{"compound": "P21/c HfO2 with 3.12% of the cations replaced by Mg and 3.12% by W", "system": "stress-free, one quasi-random Hf30MgWO64 cell", "method": "r2SCAN+rVV10", "one third of the trace of the static dielectric tensor at fixed strain": 17.8, "lowest principal static dielectric constant at constant strain": 14.5, "intermediate principal value of the clamped static dielectric tensor": 18.6, "ε_max^S (static, largest principal value)": 20.3}
{"compound": "Si(OEt)4 adsorbed on bare Al(111)", "system": "coverage 0.91 per nm², intact", "method": "r2SCAN+rVV10", "remark": "this method missed its lab check", "binding energy to the surface (negative if bound) [eV]": -0.90}
{"compound": "cubic diamond (C)", "system": "aluminum substitutional next to a beryllium substitutional, in its lowest form at each charge", "method": "HSE06 hybrid DFT", "(+/0) level relative to the valence band maximum [eV]": 0.54, "∂(ε(+1/0) − E_VBM)/∂P [meV/GPa]": 1, "pressure coefficient of E_C − ε(+1/0) [meV/GPa]": 4}
{"compound": "Nb(110) + 1.1 I/nm² (adsorbed on the bare surface)", "system": "removal of one surface atom as Nb(g), 0.92 nm² cell", "method": "rev-vdW-DF2//r2SCAN+rVV10", "remark": "not checked against measurements; an upper bound", "ΔE_removal at the most favorable site found, with any ligands drawn from the surface [eV]": 8.62}
{"compound": "the aqueous cleavage of the Si-O bond of Si(CH3)(OH)2-OH (a cluster model of a low-k organosilicate) by water", "system": "3 further explicit waters, in pure water, associative path", "method": "B3LYP-D4/C-PCM", "remark": "this method missed its lab check", "free-energy increase ΔG at 25 °C between the two states identified by ωB97M-V as setting the barrier [kJ/mol]": 117.3}
{"compound": "an extra Rh atom in hydrogenated amorphous silicon carbonitride (SiCN:H) with 21% H", "system": "charge +1, Fermi level at mid-gap, mean over cells' lowest sites", "method": "PBEsol on r2SCAN geometries", "remark": "not checked against measurements; the glass is a bond-switching model; the guest binds to a flaw of the glass in some cells; the glass settled further in some cells", "formation energy in the Rh-rich limit (bulk Rh reference) [eV]": 0.62, "solution energy referenced to the isolated Rh atom [eV]": -6.06}
{"compound": "amorphous In-Ga-Zn-O (In:Ga:Zn = 2:1:2)", "system": "Zn atom (bonded to 4 O; 2.98 Å from the defect) at interstitial H (charge +1; as a hydroxyl; nearest metals In at 2.5 Å, In at 2.5 Å, In at 2.7 Å, Zn at 3.0 Å and In at 3.3 Å)", "method": "r2SCAN meta-GGA", "remark": "such values missed their lab check; a learned potential made the glass", "nuclear quadrupole coupling constant C_Q of ⁶⁷Zn [MHz]": 24.5, "asymmetry η_Q of the quadrupole coupling tensor": 0.13}
{"compound": "gaseous AsMe2(SiMe3)", "system": "name: dimethyl(trimethylsilyl)arsine", "method": "binary-encounter-Bethe (BEB) theory on Hartree-Fock orbitals with an ωB97M-V threshold", "remark": "not checked against measurements", "50 eV total electron ionisation (EI) cross-section [Å²]": 21.3, "70 eV total electron ionisation (EI) cross-section [Å²]": 22.1, "100 eV total electron ionisation (EI) cross-section [Å²]": 21.0, "200 eV total electron ionisation (EI) cross-section [Å²]": 16.1, "500 eV total electron ionisation (EI) cross-section [Å²]": 9.21, "1000 eV total electron ionisation (EI) cross-section [Å²]": 5.52}
{"compound": "isolated slab with 6 metal-atom layers built from bulk P21/c HfO2 in the (001) orientation", "system": "2×1 cell, bare, doped with 1 Ba for Hf and 1 O vacancy per 53 Å² cell, dopants in the middle layers", "method": "r2SCAN+rVV10", "remark": "not checked against measurements", "solution energy per barium atom from rock-salt BaO, releasing monoclinic HfO2 [eV per Ba]": 2.299, "abs. change in face-to-face E_vac offset (doped vs. undoped) [eV]": 0.11}
{"compound": "F-covered monoclinic HfO2(-111), 18.3 F atoms/nm²", "system": "reaction Hf(HCOO)3* + F* + HCOOH(g) → Hf(HCOO)4* + HF(g) at a top Hf atom (originally bonded to 6 F; already out on the surface, 6.3 Å from its lattice site), in a rebuilt form of the surface, 1.31 nm² cell", "method": "r2SCAN+rVV10", "remark": "not checked against measurements; includes a rearrangement of the surface; the last uptake includes an O atom's return to its site; the surface has many rebuilt forms, and lower ones may exist; the surface is metastable, as it has a lower form", "ΔE_uptake of the ligand [eV]": -0.21}
{"compound": "hydroxylated bixbyite In2O3(111), OH_br density = 3.4 nm⁻² (br = bridging)", "system": "reaction O-H* + InMe2(dmp) → O-InMe2* + NMe2Pr (first ligand exchange; dmp = 3-dimethylaminopropyl), 1.78 nm² cell", "method": "rev-vdW-DF2//r2SCAN+rVV10", "remark": "not checked against measurements; a bond of the adsorbed molecule has already changed", "ΔE_ads before reaction (negative if bound) [eV]": -0.90}
{"compound": "amorphous In-Ga-O with In:Ga = 1:1", "system": "Ga atom (bonded to 4 O; 1.75 Å from the defect) at an O vacancy (charge +2; the missing O was bonded to 1 In and 2 Ga; nearest metals Ga at 1.7 Å, Ga at 1.8 Å, In at 2.1 Å, Ga at 2.9 Å and Ga at 3.2 Å)", "method": "r2SCAN meta-GGA", "remark": "not checked against measurements; a learned potential made the glass; includes a lasting rearrangement of the glass; without the cell's charged background, about 0.2 eV higher per unit of positive charge; with the core hole its sign may differ", "Ga 1s XPS binding energy shift (initial-state approximation) referenced to the mean of all Ga sites in the defect-free film [eV]": 0.06, "ΔE_B(Ga 1s, initial state) with respect to the same site in the defect-free cell [eV]": 0.04}